Simulation summary

We ran PET-OMAD-S (machine-learned potential) on Ag2Cu4Pt (space group Imm2) (+3.6% uniaxial strain along [100]) and found that its strain-induced change in total energy is 4.388 meV atom⁻¹ and its uniaxial stress (tension positive) is 2.432 GPa.

We ran DFT-r2SCAN on Zr5Al3 (space group I4/mcm) (-2.25% uniaxial strain along [001], other dimensions held) and found that its strain-induced change in total energy is 6.205 meV atom⁻¹ and its uniaxial stress (tension positive) is -4.275 GPa.

When AgCu8 (space group P-31m) (-0.5% uniaxial strain along [1-100]) is calculated with GFN1-xTB (tight binding), the strain-induced change in total energy is 0.076 meV atom⁻¹ and the uniaxial stress (tension positive) is -0.383 GPa.

We ran DFT-r2SCAN on CoIn2 (space group Fddd) (-1.5% uniaxial strain along [001]) and found that its strain-induced change in total energy is 2.002 meV atom⁻¹ and its uniaxial stress (tension positive) is -2.334 GPa.

We ran DFT-r2SCAN on Ta4CrW3N4 (space group I4mm) (-1.5% biaxial strain in the (001) plane) (remark: doubtful) and found that its strain-induced change in total energy is 11.15 meV atom⁻¹.

We ran PET-OMAD-S (machine-learned potential) on TiRuAl5 (space group P4/mmm) (-1% biaxial strain in the (001) plane) and found that its strain-induced change in total energy is 1.822 meV atom⁻¹ and its direction-averaged in-plane stress σ_ip (positive for tension) is -1.857 GPa.

We ran PET-OMat-S (machine-learned potential) on SiGe (space group P-4m2) (+1% biaxial strain in the (100) plane) and found that its strain-induced change in total energy is 2.194 meV atom⁻¹ and its direction-averaged in-plane stress σ_ip (positive for tension) is 1.614 GPa.

When LiIn5S4Se4 (space group P-42m) (+2% uniaxial strain along [110], other dimensions held) is calculated with DFT-PBEsol, the strain-induced change in total energy is 1.795 meV atom⁻¹ and the uniaxial stress (tension positive) is 1.357 GPa.

We ran rigid-ion Morse (force field) on Zn2SiO4-V (space group Imma) (+1.5% biaxial strain in the (001) plane) and found that its strain-induced change in total energy is 4.036 meV atom⁻¹ and its direction-averaged in-plane stress σ_ip (positive for tension) is 4.364 GPa.

We ran PET-OMat-S (machine-learned potential) on Ta7W (space group C2/m) (+6.75% shear strain between [010] and [001]) and found that its strain-induced change in total energy is 11.99 meV atom⁻¹ and its τ is 3.410 GPa.

We ran CHGNet 0.3.0 (machine-learned potential) on neptunium (space group P4/nmm) (+3% biaxial strain in the (001) plane) (remark: doubtful: it relaxed to a cell whose proportions differ from the given one's by over 8%) and found that its strain-induced change in total energy is 12.72 meV atom⁻¹ and its direction-averaged in-plane stress σ_ip (positive for tension) is 3.438 GPa.

We ran PET-OMat-S (machine-learned potential) on Ba8Sn3GeP8 (space group P1) (-2.4% biaxial strain in the (001) plane) and found that its strain-induced change in total energy is 8.144 meV atom⁻¹ and its direction-averaged in-plane stress σ_ip (positive for tension) is -1.783 GPa.